First-principles data

OH-terminated α-cristobalite SiO2(101) with 4.9 OH nm⁻² as single silanols, reaction O-SiHCl2* + NH3 → O-SiCl2(NH2)* + H2 (co-reactant's ligand exchange; following O-H* + SiHCl3 → O-SiHCl2* + HCl; the grafted Si is bonded to one O of the surface), 1.63 nm² surface cell by transition-state theory on HSE06-D3(BJ)//r²SCAN+rVV10 with a CCSD(T) cluster correction (remark: r2SCAN+rVV10 missed its lab check on barriers) -> log10 of the rate of crossing the barrier in s⁻¹ (from the gas at 1 Torr, per free site, 100 °C) -12.9, log10 of the rate of crossing the barrier in s⁻¹ (from the gas at 1 Torr, per free site, 200 °C) -10.0, log10 of the rate of crossing the barrier in s⁻¹ (from the gas at 1 Torr, per free site, 300 °C) -8.1, log10 of the rate of crossing the barrier in s⁻¹ (from the gas at 1 Torr, per free site, 400 °C) -6.8, log10 of the rate constant of crossing the barrier in s⁻¹ (from the adsorbed state, 100 °C) -8.8, log10 of the rate constant of crossing the barrier in s⁻¹ (from the adsorbed state, 200 °C) -4.4
amorphous In-Ga mixed oxide with a molar In-to-Ga ratio of 3:1, In atom (bonded to 6 O; 2.66 Å from the defect) at interstitial H (charge -1; as a hydroxyl; nearest metals In at 2.6 Å, In at 2.6 Å, In at 2.7 Å, In at 2.7 Å and In at 3.1 Å) by r²SCAN (remark: not checked against measurements; a learned potential made the glass; metals trap two of the electrons, and in HSE06 such forms are almost never as stable as charge +1; includes a lasting rearrangement of the glass; without the cell's charged background, about 0.2 eV higher per unit of positive charge; with the core hole its sign may differ) -> initial-state In 1s binding-energy shift (relative to its element's mean in the defect-free film) 0.24 eV, initial-state In 1s binding-energy shift (relative to the same atom without the defect) 0.19 eV
aqueous conversion of [Mo(C6H4O2)(OH)2(H2O)2] (distorted octahedral, triplet, ligand bound by 2 phenolic O) to [MoO(C6H4O2)(H2O)3] (octahedral, singlet, ligand bound by 2 phenolic O), balanced by liquid water; ligand, in any protonation state: catecholate by PBE0-D3(BJ)/SMD//B3LYP-D4 with no outer waters (remark: not checked against measurements) -> standard Gibbs energy change at 25 °C 31.2 kJ/mol
fluorinated anatase TiO2(001) (4.7 terminal F per nm²) with 6.2 HF per nm² adsorbed on it, surface unit cell of 1.28 nm² by rev-vdW-DF2//r²SCAN+rVV10 (remark: a rebuilt layer, which a real surface needn't reach) -> shift of the vacuum level from the unmodified surface (against the potential deep in the slab) -0.42 eV